Computed values

## Pd2AsI2 (R3m)
GGA-PBE results
magnetic moment per atom: 0.00 μB/atom